First-principles data

Compound, Symmetry, Case, Functional, Remark, Result, lab value
Co₂Ge₃O₈, C2/m, -, r²SCAN, doubtful, directional harmonic mean hole mass ⟨1/mh*⟩⁻¹ 3.615 m_e, -
Ag6InAl, P4/mmm, "Pt substituting for Ag (next to 8 Ag, 2 Al and 2 In), 1 in 24", GGA-PBEsol, -, average DOS within approximately ±0.4 eV of the Fermi level 0.317 states/eV per atom, -
Sn₅BiSe₆(010) surface, C2/m, slab thickness = 12.4 Å, vdW-DF-C09, -, computed energy band gap 0.00 eV, -
Zr6FeGa2, P-62m, "neutral Fe-on-Zr antisite (14-fold site), 27-atom cell", r2SCAN+rVV10, -, average DOS within approximately ±0.4 eV of the Fermi level 0.948 states/eV per atom; degree of spin polarisation around EF -1.54 %; total magnetization of the cell 3.13 μB; largest atomic spin magnetic moment 2.932 μB, -
MgBeSi₂As₂P₂, C2, -, r2SCAN-L, -, mean atomic volume 19.8 Å^3/atom, -
Os₂AlInO₈, P1̄, -, MACE-MPA-0 (machine-learned potential), -, shear sound speed (polycrystalline) 3.096 km/s; Debye temperature from elastic constants 462.3 K, -
Hf₅ZrC₄N₂, P3m1, "neutral C antisite on the N site (site 1 of 2), 48-atom supercell, referenced to the pure elements", PET-MAD-S 1.6 (machine-learned potential), -, ΔEf 1.74 eV, -
KMg₂Cd₂As₃(112̄0) surface, R3̄m, slab thickness = 11.0 Å, PET-MAD-S 1.6 (machine-learned potential), -, γ_surf 0.56 J m-2, -
Zn2SeTe, I-42d, "(110) surface, 10.4 Å film", HSE, -, mean nearest-neighbour (NN) spacing 2.481 Å; vertical distance between the film's topmost and bottommost nuclei 8.812 Å; shortest interatomic distance 2.389 Å, -
LaZnNiGe₂(100) surface, I4̄m2, slab thickness = 4.1 Å, HSE, doubtful: it includes the strain energy of another functional's geometry, γ_surf 1.25 J m-2, -
PdRh₂Se₄, Fd3̄m, "Rh-site Ru, 25% Ru doping", WC, -, average DOS within approximately ±0.4 eV of the Fermi level 0.601 states/eV per atom, -
MgWPd₆, P4/mmm, "neutral Mg antisite on the Pd site (next to 2 Mg, 8 Pd and 2 W), 32-atom supercell, referenced to the pure elements", r2SCAN+SOC, doubtful: it includes the strain energy of another functional's geometry, ΔEf 0.36 eV, -
Pt₃Cu₂(101̄0) surface, P3̄m1, slab thickness = 4.7 Å, LDA, doubtful: it includes the strain energy of another functional's geometry, γ_surf 2.68 J m-2, -
Ni2AgTe3, P-3m1, "I substituting for Te, 1 in 18", HSE, -, average DOS within approximately ±0.4 eV of the Fermi level 0.167 states/eV per atom, -
Sr₃AsSb, Pmmn, -, HSE, -, computed largest gap near EF 1.445 eV; computed energy gap between occupied and unoccupied states 1.445 eV, -
PtS, P4₂/m, "S-site Si, 12.5% Si doping", DD-r2SCANH, -, computed largest gap near EF 0.583 eV; computed energy gap between occupied and unoccupied states 0.583 eV, undoped PtS (P42/mmc): optical gap 0.8 eV (298 K)